compound; case; functional; remark; result
O vacancy with added N near the amorphous Al₂O₃/amorphous InGaZn₄O₇ interface; in the amorphous InGaZn₄O₇, 2.2 Å away from interface 1; HISS; "one site in one model; the passivant doesn't stay bonded at the defect; includes a wider rearrangement of the stack; the same calculation in HSE06 missed its lab check"; +4/+3 CTL referenced to the VBM of amorphous InGaZn₄O₇ 1.11 eV
the gas-phase dissociative electron attachment e⁻ + AlMe2(NMe2) → AlMe2 + NMe2⁻; -; r2SCAN-D4//ωB97X-D3(BJ); not checked against measurements; 0 K thermochemical limit for the reaction 3.38 eV
amorphous InGaZnO4 of low density (5.53 g/cm³); "In atom (bonded to 5 O; to 6 O without the defect; 3.65 Å from the defect) at an O vacancy (charge 0; the missing O was bonded to 2 In and 2 Zn; nearest metals In at 1.6 Å, In at 1.9 Å, Zn at 2.4 Å, Zn at 3.1 Å and Ga at 3.6 Å)"; DFT-r2SCAN; "not checked against measurements; a learned potential made the glass; with the core hole its sign may differ"; "initial-state ΔBE(In 1s) vs. the In mean in the defect-free film -0.33 eV; initial-state In 1s core-level binding energy shift relative to the same atom in the defect-free structure 0.07 eV"
amorphous Al₂O₃ bearing 7.2 OH groups per square nanometer; "surface O atom (bonded to H and Al, and to Al of the adsorbate; 0.2 Å below the adsorbate-free surface's top heavy atom) beside intact adsorbed AlHMe2, coverage = 0.90/nm2"; r2SCAN on r2SCAN+rVV10 geometries; "one small patch, and a learned potential made the glass; the surface is metastable, as it has a lower form; a bond of the surface opens"; "ground-state Bader charge of O -1.57 e; QTAIM charge of O in the presence of the core hole, including the hole's charge -0.92 e"